Simulation summary

r2SCAN gives FeSbTe (space group P2_1/c) (remark: the crystal is unstable) an energy to give off solid Sb of -0.24 eV per Sb atom.
r2SCAN+rVV10 gives half-Heusler RhZrSb an energy to give off solid Sb of 1.68 eV per Sb atom.
r2SCAN+rVV10 gives MgSb2Te4 (space group R-3m) (remark: the crystal is unstable) an energy to give off solid Sb of 0.04 eV per Sb atom.